Simulation summary

Q: What does r2SCAN give for Sn₅Si₂C (#156)?
A: The electronic density of states near the Fermi level (within about 0.2 eV) is 0.178 states/eV per atom.

Task: estimate the r2SCAN+D3(BJ)+SOC result for Zr₃MgN₄ (#139).
Answer: electronic density of states near the Fermi level (within about 0.2 eV) 0.212 states/eV per atom

Q: What does optB88-vdW give for Cu₃AsSe₄ (#121)?
A: The electronic density of states near the Fermi level (within about 0.2 eV) is 0.314 states/eV per atom.

Q: What does LDA give for W3Cu (Immm)?
A: The electronic density of states near the Fermi level (within about 0.2 eV) is 0.710 states/eV per atom and the average band velocity magnitude at EF is 3.904 10⁵ m/s.

Q: What does HSE06 give for CuYC₂ (#38)?
A: The electronic density of states near the Fermi level (within about 0.2 eV) is 0.160 states/eV per atom and the average band velocity magnitude at EF is 6.890 10⁵ m/s.

Task: estimate the WC result for TiLuSi (#129).
Answer: electronic density of states near the Fermi level (within about 0.2 eV) 0.902 states/eV per atom

Task: estimate the optB88-vdW result for NbTa₂Sb (#131).
Answer: electronic density of states near the Fermi level (within about 0.2 eV) 0.487 states/eV per atom

Task: estimate the mTASK result for Zr₃HfCN₂ (#44) (at the lattice parameters of HfNb₃CN₂).
Answer: electronic density of states near the Fermi level (within about 0.2 eV) 0.545 states/eV per atom